Crystal & Symmetry & Functional & Shortest Ca–Ga distance [Å] & Shortest Ca–In distance [Å] \\
\hline
Ca2InGa & Fm-3m & r²SCAN & 3.25 & 3.25 \\